Simulation summary

When the Σ7 (111) twist GB in fcc Cu containing B (interstitially segregated, 2.58 solute atoms per square nanometre) is calculated with r2SCAN (remark: the solute changed the boundary's structure), the nearest-neighbour B–Cu spacing (minimum) is 1.97 angstrom, the q_Bader(B solute) is -0.22 e and the additional expansion perpendicular to the boundary plane vs. the clean boundary is 0.12 angstrom.